DFT results

Formula	Case	Theory	Remark	Result
gaseous La(OH)(OiPr)2	name: hydroxodiisopropoxolanthanum	ωB97X-D3(BJ)	-	stockholder (Hirshfeld) charge on La 1.02 e; sum of Hirshfeld atomic charges over the OH ligand -0.36 e; Hirshfeld charge on each isopropoxo ligand -0.33 e
Bi on W's site in amorphous W50Si20N30	mean over sites	RPBE on r2SCAN geometries	not checked against measurements; a learned potential made the glass; other atoms move most in some hops; only 1 site gave a value; sites were chosen for an easy hop of the host's atom	energy barrier for hopping into an adjacent W vacancy 1.23 eV